formula & space group & case & theory & theoretical electronic band gap [eV] \\
\hline
BaSrH₄ & P4/mmm, No. 123 & - & HSE06 & 1.62 \\
SnGeO₄ & Cmmm, No. 65 & +1.5% uniaxial strain along [010], other dimensions held & WC & 0.44 \\